Crystal; Method; Remark; Result
a-SiCN:H (50 at.% Si, 10 at.% C, 31 at.% N and 9 at.% H, mass density 2.604 g cm⁻³); r2SCAN+rVV10; a learned potential made the glass; "tensile modulus 190 GPa; average bond length d_avg 1.912 Å; formation energy relative to the pure elements -0.459 eV/atom; P -3.3 GPa"
a-C:H (66 at.% C and 34 at.% H, mass density 1.743 g cm⁻³); r2SCAN+rVV10; a learned potential made the glass; "tensile modulus 107 GPa; ⟨CN⟩ 3.20; average bond length d_avg 1.436 Å; formation energy relative to the pure elements 0.191 eV/atom; P 2.2 GPa"
amorphous H50Si30N20 at 1.970 g/cm³; r2SCAN+rVV10; a learned potential made the glass; "tensile modulus 58.4 GPa; average bond length d_avg 1.780 Å; formation energy relative to the pure elements -0.382 eV/atom; P 3.7 GPa"
a-SiB7.273N0.818 (mass density 1.850 g cm⁻³); r2SCAN+rVV10; a learned potential made the glass; "tensile modulus 153 GPa; ⟨CN⟩ 4.96; average bond length d_avg 1.810 Å; formation energy relative to the pure elements 0.183 eV/atom; P -4.6 GPa"
a-SiB0.897C0.724N0.828 (mass density 2.525 g cm⁻³); r2SCAN+rVV10; a learned potential made the glass; "tensile modulus 228 GPa; average bond length d_avg 1.765 Å; formation energy relative to the pure elements -0.321 eV/atom; P -5.6 GPa"
a-BCN:H (40 at.% B, 26 at.% C, 29 at.% N and 5 at.% H, mass density 2.965 g cm⁻³); r2SCAN+rVV10; a learned potential made the glass; "tensile modulus 484 GPa; ⟨CN⟩ 3.75; average bond length d_avg 1.555 Å; formation energy relative to the pure elements -0.271 eV/atom; P 15 GPa"
amorphous B60N40 at 2.585 g/cm³; r2SCAN+rVV10; a learned potential made the glass; "tensile modulus 348 GPa; ⟨CN⟩ 3.63; average bond length d_avg 1.561 Å; formation energy relative to the pure elements -0.666 eV/atom; P 0.65 GPa"
a-SiC:H (32 at.% Si, 63 at.% C and 5 at.% H, mass density 2.462 g cm⁻³); r2SCAN+rVV10; a learned potential made the glass; "tensile modulus 207 GPa; average bond length d_avg 1.790 Å; formation energy relative to the pure elements 0.427 eV/atom; P -0.98 GPa"
amorphous Si38H35C27 at 2.361 g/cm³; r2SCAN+rVV10; a learned potential made the glass; "tensile modulus 152 GPa; average bond length d_avg 1.956 Å; formation energy relative to the pure elements 0.0768 eV/atom; P 3.2 GPa"
amorphous B57C21N16Si6 at 3.055 g/cm³; r2SCAN+rVV10; a learned potential made the glass; "tensile modulus 476 GPa; ⟨CN⟩ 4.60; average bond length d_avg 1.677 Å; formation energy relative to the pure elements -0.00144 eV/atom; P 18 GPa"
a-BN (atomic ratio B:N = 65:35, mass density 2.676 g cm⁻³); r2SCAN+rVV10; a learned potential made the glass; "tensile modulus 378 GPa; ⟨CN⟩ 4.05; average bond length d_avg 1.616 Å; formation energy relative to the pure elements -0.525 eV/atom; P 1.9 GPa"
amorphous carbon (mass density 3.499 g cm⁻³); r2SCAN+rVV10; a learned potential made the glass; "tensile modulus 1020 GPa; ⟨CN⟩ 3.93; average bond length d_avg 1.521 Å; formation energy relative to the pure elements 0.596 eV/atom; P 25 GPa"
a-SiBN:H (15 at.% Si, 17 at.% B, 38 at.% N and 30 at.% H, mass density 1.950 g cm⁻³); r2SCAN+rVV10; a learned potential made the glass; "tensile modulus 84.3 GPa; average bond length d_avg 1.607 Å; formation energy relative to the pure elements -0.774 eV/atom; P -0.49 GPa"
amorphous N38Si32H30 at 2.261 g/cm³; r2SCAN+rVV10; a learned potential made the glass; "tensile modulus 111 GPa; average bond length d_avg 1.752 Å; formation energy relative to the pure elements -0.719 eV/atom; P -0.37 GPa"
a-SiN0.37 (mass density 2.443 g cm⁻³); r2SCAN+rVV10; a learned potential made the glass; "tensile modulus 139 GPa; ⟨CN⟩ 3.72; average bond length d_avg 2.103 Å; formation energy relative to the pure elements -0.284 eV/atom; P -1.9 GPa"
amorphous B50C50 at 2.099 g/cm³; r2SCAN+rVV10; a learned potential made the glass; "tensile modulus 233 GPa; ⟨CN⟩ 3.73; average bond length d_avg 1.598 Å; formation energy relative to the pure elements 0.365 eV/atom; P -1.7 GPa"
a-SiBN:H (10 at.% Si, 20 at.% B, 30 at.% N and 40 at.% H, mass density 1.727 g cm⁻³); r2SCAN+rVV10; a learned potential made the glass; "tensile modulus 57.1 GPa; average bond length d_avg 1.551 Å; formation energy relative to the pure elements -0.634 eV/atom; P 1.3 GPa"
amorphous B50N50 at 2.152 g/cm³; r2SCAN+rVV10; a learned potential made the glass; "tensile modulus 169 GPa; ⟨CN⟩ 3.02; average bond length d_avg 1.460 Å; formation energy relative to the pure elements -0.982 eV/atom; P -0.82 GPa"
a-BCN (atomic ratio B:C:N = 41:42:17, mass density 2.304 g cm⁻³); r2SCAN+rVV10; a learned potential made the glass; "tensile modulus 252 GPa; ⟨CN⟩ 3.34; average bond length d_avg 1.521 Å; formation energy relative to the pure elements -0.0108 eV/atom; P 1.2 GPa"
a-SiO (atomic ratio Si:O = 93:7, mass density 2.423 g cm⁻³); r2SCAN+rVV10; a learned potential made the glass; "tensile modulus 117 GPa; average bond length d_avg 2.292 Å; formation energy relative to the pure elements -0.0244 eV/atom; P 2.5 GPa"
a-Si2C3OH4 (mass density 2.384 g cm⁻³); r2SCAN+rVV10; a learned potential made the glass; "tensile modulus 155 GPa; average bond length d_avg 1.772 Å; formation energy relative to the pure elements -0.409 eV/atom; P 8.8 GPa"
a-SiC3.762 (mass density 2.554 g cm⁻³); r2SCAN+rVV10; a learned potential made the glass; "tensile modulus 247 GPa; ⟨CN⟩ 3.42; average bond length d_avg 1.667 Å; formation energy relative to the pure elements 0.530 eV/atom; P 0.58 GPa"
a-BCN (atomic ratio B:C:N = 5:90:5, mass density 3.233 g cm⁻³); r2SCAN+rVV10; a learned potential made the glass; "tensile modulus 789 GPa; ⟨CN⟩ 3.80; average bond length d_avg 1.530 Å; formation energy relative to the pure elements 0.519 eV/atom; P 13 GPa"